Computed values

When a (0001) film of Co3Zn2Ge2 (about 13 Å thick (on the ordered crystal's own axes), with Cd for the outermost Zn) is calculated with HSE06, the density of states within about 0.2 eV of the Fermi level is 0.377 states/eV per atom.
We ran HSE06 on Ta₅Ti₃Si₈ in #8 and found that its calculated band gap is 0.00 eV.
We ran MS-PBEl on a (100)-oriented surface of nickel bismuthide (NiBi) in #63 (7.4 Å film) and found that its density of states within about 0.2 eV of the Fermi level is 0.758 states/eV per atom.
When Mg₂NiAg in #123 is calculated with PBEsol, the density of states within about 0.4 eV of the Fermi level is 0.415 states/eV per atom.
When a (112̄0)-oriented surface of ordered In₀.₄Al₀.₆P₀.₆Sb₀.₄ in #160 (8.3 Å film) is calculated with LDA (VWN), the calculated smallest direct gap is 1.226 eV.
When a neutral Sn interstitial (Snᵢ) in 2H-stannic sulfide in #164 (27-atom cell, S-rich) is calculated with rev-vdW-DF2, the formation energy is 2.68 eV.
When Sc₄AsSb₂Bi in #10 is calculated with HSE06, the density of states within about 0.4 eV of the Fermi level is 0.121 states/eV per atom.
When Sc3Co2Zn in P4/mmm is calculated with MGGAC, the density of states within about 0.2 eV of the Fermi level is 0.412 states/eV per atom.